Computed values

At the HSE level, intermetallic Cd4IrAuIn2 in P-6m2, #187 shows a formation enthalpy of -0.16 eV/atom. At the SevenNet-0 (machine-learned potential) level, Mg2Ge2SbPAs2 in P1 shows a formation enthalpy of -0.24 eV/atom. According to r²SCAN, CrIn in Fd-3m (remark: doubtful) has a maximum atom-resolved spin moment of 3.982 μ_B. At the r²SCAN level, the lanthanum yttrium bismuth telluride La2YBiTe2 in Imm2, #44 (+2.4% uniaxial strain parallel to [001]) shows a first-shell Te bond distance (max.) of 3.311 Å and an average transverse strain of -0.796 %. According to GGA-PBEsol, Cr2MoVN4 in P-6m2 (P-6m2 order with 9% unlike pairs) has a volume of 8.5 Å3/atom. According to r2SCAN+D3(BJ), intermetallic AuAg6 in R-3m, #166 (7.5 GPa) has a computed VBM–CBM gap of 0.00 eV. According to r²SCAN, a sheet of AmOBr (+0.75% biaxial strain in its plane) has a minimum optical phonon frequency ω_min at the Γ point (imaginary modes negative) of 61.62 1/cm. According to HSE, Y4BSeS2 in P2/m, #10 (remark: doubtful: it includes the strain energy of another functional's geometry) has a ΔE relative to the Cmmm configuration of 44.54 meV/atom. At the GGA-PBEsol level, Y3O4At in P4/mmm, #123 shows a volume of 17.8 Å3/atom. According to r2SCAN+D3(BJ), ZrAs2O6F2 in P-3m1 (+2.4% uniaxial strain along [0001]) (remark: doubtful: it relaxed to a cell whose proportions differ from the given one's by over 8%) has a strain-induced change in total energy of -0.214 meV/atom and a σ_uniaxial (tensile > 0) of 0.209 GPa. According to r2SCAN+D4, C14H4Te12 in P2_1, #4 has an orientationally averaged effective hole mass (harmonic average) of 0.868 mₑ. At the HSE06+D3(BJ) level, C10H10Br4N2Pt in C2/m shows an electron effective mass of 2.57 mₑ. According to HSE, intermetallic Zr3Rh2Ga4 in P-6, #174 (4 GPa) has a N(E) within ~0.2 eV of E_F of 0.217 states/eV per atom. According to GGA-PBEsol, Ga3Al5PAs7 in Pm (+1.6% uniaxial strain along [001], other dimensions held) has an electron effective mass of 0.11 mₑ. According to r²SCAN, the cobalt iridium silicide Co3Ir2Si5 in C2/m, #12 (+1.6% uniaxial strain parallel to [100]) has a volume of 12.0 Å3/atom. According to r²SCAN, the hafnium vanadium carbide HfV2C2 in R-3m, #166 (+3% uniaxial strain parallel to [11-20]) has a c-axis length of 21.40 Å, a density ρ of 8.581 g/cm3, a mean nearest-neighbour distance of 2.074 Å, a d_min(V–first shell) of 2.024 Å, a first-shell V bond distance (max.) of 2.062 Å and an average transverse strain of -0.626 %.